Calculated properties

With DFT-PBEsol, we obtain for BaCaBiBr (R-3m) a stiffness matrix element C13 of 20.88 GPa, a stiffness matrix element C33 of 37.89 GPa, a stiffness matrix element C44 of 18.04 GPa, a Hill-averaged Poisson ratio of 0.306, a speed of sound (longitudinal, polycrystalline) of 3.011 km/s and a shear sound speed (polycrystalline) of 1.591 km/s.

Calculations on Sn(Mg)^{0} (8-fold site) in Mg6CoSn2 (P-62m) (27-atom supercell) with DFT-PBEsol yield a greatest distance moved by any host atom of 0.062 Å.

With SevenNet-l3i5 (machine-learned potential), we obtain for Te substituting for P (4-fold site) in LiP (P21/c) (1 in 32) a substitution energy E_sub of 0.20 eV.

With DFT-PBEsol, we obtain for a freestanding sheet of MnTa2F12 a valence band maximum below the vacuum level of 7.01 eV.

With DFT-r2SCAN, we obtain for Co3IrAl3Ga (Pmmm) a formation enthalpy of -0.57 eV per atom.

Calculations on a (100) slab of Ir8Rh (I4/mmm) (4.1 Å thick layer) with SevenNet-0 (machine-learned potential) yield a surface energy σ of 2.61 J/m².

Calculations on a (100) slab of SrAg2GaSi (thickness t ≈ 9 Å (ordered-cell indices), Pd substitution at the outermost Ag sites) with DFT-HSE06 yield a theoretical bandgap of 0.00 eV.

With r2SCAN+D3(BJ)-ATM, we obtain for HfTiGa4Al6 (I-42m) a formation enthalpy of -0.23 eV per atom.

Calculations on Y2CuGe6 (Amm2) with DFT-r2SCAN (remark: doubtful: it includes the strain energy of another functional's geometry) yield a formation enthalpy of -0.44 eV per atom.

With DFT-r2SCAN, we obtain for P(Se) (site 2 of 6) in Cd4SiSe6 (Cc) (sublattice concentration 1/24) a theoretical maximum gap around the Fermi energy of 1.101 eV and a theoretical E_gap (HOMO-LUMO) of 0.000 eV. As measured, undoped Cd4SiSe6 (Cc) has a band gap of 1.74 eV (single crystal, direct, photocurrent quantum yield spectra).

With DFT-PBEsol, we obtain for Li(Ag) in PtAg3 (Pm-3m) (sublattice concentration 1/24) a mean density of states in a window of roughly ±0.4 eV centred on E_F of 0.349 states/eV per atom.

Calculations on Mo3Rh (Pm-3n) with DFT-r2SCAN yield an average volume per atom of 15.3 Å^3/atom.

With DFT-r2SCAN, we obtain for v(Co)^{0} in HfCoPtIn (R3m) (32 atoms per supercell, pure elements as reference) (remark: doubtful: it includes the strain energy of another functional's geometry) a ΔE_f of -0.25 eV.

With DFT-PBEsol, we obtain for a (11-20) slab of ZrNb2CrC4 (R3m) (6.3 Å thick layer) a mean NN distance of 2.041 Å, a distance between the top and bottom atomic planes of the slab of 4.756 Å and a min. internuclear distance of 1.881 Å.

Calculations on a (110) slab of Li2BrI (I-42d) (8.6 Å thick layer) with DFT (LDA) (remark: doubtful: it includes the strain energy of another functional's geometry) yield a surface energy σ of 0.22 J/m².

With rVV10, we obtain for a sheet of Mo2SSeTe2 (Cm) (4 layers) (remark: doubtful) an average electron effective mass of 0.74 m₀.

Calculations on Co4Pd (R-3m) with SevenNet-l3i5 (machine-learned potential) yield a G_VRH of 73.21 GPa, an isotropic Young's modulus in the Voigt–Reuss–Hill (VRH) scheme of 195.2 GPa, a stiffness matrix element C11 of 327.1 GPa, a stiffness matrix element C12 of 143.4 GPa, a stiffness matrix element C13 of 116.6 GPa and a stiffness matrix element C33 of 350.1 GPa.

With DFT-r2SCAN, we obtain for v(Ti)^{0} in Cs2TiBr5I (I4mm) (36 atoms per supercell, pure elements as reference) a ΔE_f of 6.86 eV.

Calculations on La(Ba) (5-fold site) in Ba2OFAt (C2/m) (sublattice concentration 1/12) with r2SCAN0 yield a theoretical maximum gap around the Fermi energy of 3.740 eV, a theoretical E_gap (HOMO-LUMO) of 0.759 eV and a total spin magnetic moment of the cell of 1 Bohr magnetons.

Calculations on Ir4Ni (I4/m) with PET-OMat-S (machine-learned potential) yield a lowest optical phonon frequency at Γ (imaginary shown as negative) of 130.3 1/cm.

Calculations on Pt7In (Fm-3m) with HISS yield a mean density of states in a window of roughly ±0.4 eV centred on E_F of 0.857 states/eV per atom.

Calculations on v(Sc)^{0} (next to 4 Cu and 4 Zn) in Sc3Cu2Zn (P-3m1) (36-atom supercell) with DFT-HSE06 yield a mean density of states in a window of roughly ±0.4 eV centred on E_F of 0.590 states/eV per atom.

Calculations on Pb(Sn) in SnGeSi10 (Pmm2) (sublattice concentration 1/4) with DFT (LDA) yield a theoretical maximum gap around the Fermi energy of 0.206 eV and a theoretical E_gap (HOMO-LUMO) of 0.206 eV.

With vdW-DF-cx, we obtain for a (010) slab of Pd2PtGe2 (Cmc2_1) (6.8 Å thick layer) a theoretical bandgap of 0.00 eV.